Calculations on the reaction Ge-O + HF → Ge-F + H-O of one molecule with one Ge-O bond in GeO2 with an amorphous structure (at one 1.76 Å bond picked for a low transition state, with the attacked Ge bonded to 4 O, and the leaving O to 2 Ge at an angle of 110° to the bond) with r²SCAN+rVV10 (remark: barely checked against measurements; a learned potential made the glass; other bonds change too; probably about 0.2 eV too low, to judge by coupled cluster on molecules; the attacked bond doesn't fully break) yield an ETS − E(lowest state of the molecule beside the bond) of 0.63 eV.
With RPBE//rev-vdW-DF2, we obtain for atomic hydrogen on the aluminum/nickel-terminated NiAl(110) surface precovered with chlorine at 7.5 atoms/nm² (0.94 nm² cell) (remark: the same calculation in rev-vdW-DF2 missed its lab check on clean surfaces) a formation energy relative to H2(g) of -0.20 eV and a ΔΔE_ads vs. clean surface (positive = weaker binding) of -0.03 eV.
Calculations on Mo/N-terminated β-Mo2N(001) with adsorbed CH2C(CH)CH2 with rev-vdW-DF2 (remark: the program warned about an electronic state) yield a net QTAIM charge on the adsorbate of -1.14 e, an adsorption-induced work function shift Δφ for a surface area of 1.08 nm² per adsorbate of -0.01 eV and a maximum harmonic vibrational wavenumber of the adsorbate of 3083 cm-1.
Calculations on CH2NCH(a) → CHNCH(a) + H(a) on CoAl(110)-Al/Co with RPBE//rev-vdW-DF2 (remark: not checked against measurements) yield a reaction energy for separately adsorbed reactants and products of 0.23 eV.
Calculations on the reactant complex of the gas-phase abstraction TiBr4 + SiCl3 → TiBr3 + SiBrCl3 (doublet) with ωB97X-D3(BJ) yield a d(Ti–Br) for the bond broken by the reaction of 2.32 Å, a Ti-Br Mayer bond order (bond broken by the reaction) of 1.18, a distance between the Si and Br atoms that become bonded in the reaction of 3.15 Å and a Mayer bond order of the new Si–Br bond made by the reaction of 0.09.
Calculations on TaN (Fm-3m) (in shear on (001) along [110], other stresses relaxed) with DFT (r2SCAN) (remark: in r2SCAN the structure is unstable, or nearly so, even before it's strained) yield a strain along the plane normal under 16.6% shear of 0.3 %, a strain along the plane normal under 17.5% shear of 0.3 %, a strain along the plane normal under 21% shear of 0.3 %, a strain along the plane normal under 24.5% shear of 0.4 %, a strain along the plane normal under 28% shear of 0.6 % and a strain along the plane normal under 31.5% shear of 0.9 %.
With DFT (r2SCAN), we obtain for an O atom (neighbours Ga at 1.86 Å (which has 4 O), Zn at 1.98 Å (5 O), Ga at 2.09 Å (6 O), In at 2.39 Å (3 O); 3.49 Å from the defect) at an O vacancy (charge 0; the missing O was bonded to 1 In, 1 Ga and 2 Zn; nearest metals In at 1.5 Å, Ga at 1.8 Å, Zn at 2.2 Å, Zn at 2.7 Å and Ga at 3.5 Å) in amorphous phase of InGaZnO4 (3 K/ps quench) (remark: not checked against measurements; a learned potential made the glass; includes a lasting rearrangement of the glass; with the core hole its sign may differ) an initial-state O 1s binding energy relative to the average for oxygen in the defect-free film of 0.25 eV and a defect-induced initial-state shift in the O 1s binding energy of the same atom of 0.48 eV.
With r²SCAN on r²SCAN+rVV10 geometries, we obtain for a C atom (bonded to 2 H, N and C; one of 3 alike) of intact adsorbed NEt3 on HfO2(-111) (monoclinic, hydroxylated, 2.3 terminal OH nm⁻² + 2.3 bridging OH nm⁻²) (coverage 0.76 per nm²) an initial-state Bader charge of C (no core hole) of 0.28 e, a Bader charge on C in the core-hole state, including the charge of the hole of -0.78 e, a Bader electrons gained by the adsorbate upon core-hole creation (overestimates the charge transfer) of 0.12 and a max–min spread in initial-state C 1s chemical shifts among like atoms of 0.21 eV.
With DFT (r2SCAN), we obtain for Mg at the fcc Cu Σ13 (510)[001] symmetric tilt boundary (one solute atom per 0.98 nm²) (remark: not checked against measurements) a ΔE_seg,FS from substitutional bulk Cu, solute in as-cleaved position, negative if bound of -0.80 eV.
Calculations on the reaction HfCp(NMe2)3 → Hf(C5H5)(NMe2)2* + NMe2* (HfCp(NMe2)3 = (cyclopentadienyl)tris(dimethylamido)hafnium) on bare W(110) (1.13 nm² cell) with r²SCAN+rVV10 (remark: crowded by its periodic images) yield a dTS(Hf–N) of the bond cleaved in the reaction of 2.73 Å and a lower bound for the imaginary normal-mode frequency of the first-order saddle point of 89 cm-1.
Calculations on the gas-phase reaction Al(N(CH3)2)(C2H5)2 → AlH(N(CH3)2)(C2H5) + C2H4 with PBE0-D3(BJ) (remark: the same calculation in ωB97M-V missed its lab check) yield an enthalpy of reaction at 298 K of 130.7 kJ/mol and a molar reaction entropy at 298 K, 1 bar of 147 J/(mol K).
With ωB97M(2)//PBE0-D3(BJ), we obtain for the gas-phase reaction AlCl2(NHMe) → AlHCl2 + HN=CH2 (remark: not checked against measurements) an enthalpy of reaction at 298 K of 197.8 kJ/mol.